Simulation summary

ClF3 adsorbed on bare monoclinic HfO2(001) (coverage 0.95 per nm², reacted: split into FCl (on O) and 2 × F (on Hf), 2 Cl-F bonds opened) was studied in r2SCAN+rVV10 (remark: the surface is metastable, as it has a lower form), where its length of the shortest adsorbate-to-surface F-Hf bond equals 2.05 angstrom and its length of the shortest adsorbate-to-surface Cl-O bond equals 1.55 angstrom.